First-principles data

HSE06+BSE predicts that CsBrCl2 (R-3m) has an E_B of the lowest-lying direct exciton of 2.727 eV and a lowest bright exciton energy of 3.252 eV.

evGW+BSE gives PNBr₂ (Cmc2₁) an E_B of the lowest-lying direct exciton of 1.674 eV, a lowest bright exciton energy of 5.828 eV and an index of refraction n at a wavelength of 589 nm accounting for electron-hole attraction of 1.740. In experiments on PNBr2 (Pnma), the refractive index is 1.812 (single crystal, greatest principal value).

G0W0+BSE gives TiGeO₄ (I4₁/amd) an E_B of the lowest-lying direct exciton of 0.493 eV and an index of refraction n at a wavelength of 589 nm accounting for electron-hole attraction of 2.443.

HSE06+BSE gives V₂BiInO₈ (I4̄) ((1+1) SL) an E_B of the lowest-lying direct exciton of 0.699 eV, a lowest bright exciton energy of 2.828 eV, an absorption edge at α = 10 μm⁻¹ of 2.776 eV, a R at 589 nm of 20.70 % and an index of refraction at 589 nm of 2.670.